First-principles data

Al2V3C [P4132] by HISS => electronic DOS in a window of about ±0.4 eV centered on the Fermi energy 0.332 states/eV per atom
Ga4N3As [Pm], neutral gallium vacancy (site 7 of 8), supercell of 32 atoms by WC => electronic DOS in a window of about ±0.4 eV centered on the Fermi energy 0.099 states/eV per atom
ZnCoLa [P31m], neutral interstitial argon, supercell of 27 atoms by GGA-PBEsol => electronic DOS in a window of about ±0.4 eV centered on the Fermi energy 0.726 states/eV per atom
CuAg2Mg (110) [Fm-3m], 8.9 Å thick layer by HSE12s => electronic DOS in a window of about ±0.2 eV centered on the Fermi energy 0.338 states/eV per atom
PtSn2TiSe8 [P1], neutral tin vacancy (site 2 of 2), supercell of 24 atoms by rVV10 => electronic DOS in a window of about ±0.4 eV centered on the Fermi energy 0.292 states/eV per atom
GeS2 [I-42d], sulfur-site tellurium, dopant: Te, 12.5% by HSE06 hybrid DFT => computed largest gap near E_F 2.763 eV, computed energy separation between the highest filled and lowest empty states 2.763 eV [measured: undoped GeS2 (amorphous): optical gap = 3.15 eV]
Ti4SiN3 [P63/mmc], silicon-site tin, dopant: Sn, 25% by rVV10 => electronic DOS in a window of about ±0.4 eV centered on the Fermi energy 0.486 states/eV per atom
Mn4VTi3 [P4/mmm] by GGA-PBEsol (remark: doubtful: the average over energy may be far from the value at the Fermi level itself, and can even change the other way) => electronic DOS in a window of about ±0.4 eV centered on the Fermi energy 1.004 states/eV per atom
LiNi2P2 [I4/mmm] by r²SCAN+rVV10 => electronic DOS in a window of about ±0.4 eV centered on the Fermi energy 0.488 states/eV per atom
chalcopyrite ZnSiSb2 by GGA-PBEsol => Debye temperature from elastic constants 274.8 K
TiSnO3 [P-1], tin-site lead, 1/6 substitution by GGA-PBEsol (remark: doubtful: it relaxed to a cell whose proportions differ from the given one's by over 8%) => substitution energy 0.07 eV
Ti5MgN6 [C2/m], titanium-site zirconium (site 3 of 3), 1/15 substitution by r2SCAN meta-GGA => substitution energy 0.49 eV